Simulation summary

* Bi2Te3 (space group R3m): HSE06 + spin-orbit coupling intrinsic Seebeck coefficient along the a axis at 300 K -201 μV K⁻¹, intrinsic Seebeck coefficient along the a axis at 600 K -135 μV K⁻¹, intrinsic Seebeck coefficient along the a axis at 900 K -100 μV K⁻¹, Seebeck coefficient S_c of the undoped material at 300 K 358 μV K⁻¹, Seebeck coefficient S_c of the undoped material at 600 K 325 μV K⁻¹, Seebeck coefficient S_c of the undoped material at 900 K 262 μV K⁻¹
* AlTaS4 (space group P2/m): HSE06 + spin-orbit coupling undoped thermopower at 300 K with ∇T along the direction of best electrical conduction -932 μV K⁻¹, undoped thermopower at 600 K with ∇T along the direction of best electrical conduction -534 μV K⁻¹, undoped thermopower at 900 K with ∇T along the direction of best electrical conduction -372 μV K⁻¹, S (undoped, second-best conducting axis, 300 K) 662 μV K⁻¹, S (undoped, second-best conducting axis, 600 K) 355 μV K⁻¹, S (undoped, second-best conducting axis, 900 K) 237 μV K⁻¹
* In2GeS4 (space group Pnma): HSE06 + spin-orbit coupling intrinsic Seebeck coefficient along the a axis at 900 K -770 μV K⁻¹, Seebeck coefficient S_b of the undoped material at 900 K -213 μV K⁻¹, Seebeck coefficient S_c of the undoped material at 900 K -632 μV K⁻¹
* Ca5Al2Sb6 (space group Pbam): HSE06 + spin-orbit coupling Seebeck coefficient S_c of the undoped material at 300 K 168 μV K⁻¹, Seebeck coefficient S_c of the undoped material at 600 K 138 μV K⁻¹, Seebeck coefficient S_c of the undoped material at 900 K 135 μV K⁻¹